crystal & space group & functional & result \\
\hline
natrochalcite-type H3NaNi2O10S2 & - & r2SCAN+U & hole mass (along b) 1.5 m_e; hole mass (at 3° from a) 4.6 m_e; hole mass (at 3° from the normal to the ab plane) 21 m_e \\
ε-molybdic anhydride & - & r2SCAN+rVV10 & hole mass (along a) 0.91 m_e; hole mass (along b) 1.7 m_e \\
HfK2Sc2Se6 & C2/m & r2SCAN+rVV10 & hole mass (along a) 0.37 m_e; hole mass (along b) 0.37 m_e; hole mass (normal to the ab plane) 11 m_e \\
BaBi2S6U & R-3 & r2SCAN+rVV10 & hole mass (in the ab plane) 5.6 m_e; hole mass (along c) 2.0 m_e \\